Simulation summary

LiSr4Mg [I422], neutral Li vacancy, 24-atom cell, from the pure elements by PBEsol => formation enthalpy 0.41 eV